{"formula": "Ag1 F6 Pd1", "sg": "No. 2", "case": "neutral V(Pd) center, Pd-rich regime", "xc": "r2SCAN", "remark": "ends as Ag on Pd's site beside a vacancy of Ag", "change of net moment [μB]": 0.0}
{"formula": "Al1 Ir1 Th1", "sg": "No. 189", "case": "neutral V(Th) center, Th-rich regime", "xc": "r2SCAN", "remark": "ends as Al on Th's site beside a vacancy of Al", "change of net moment [μB]": 0.0}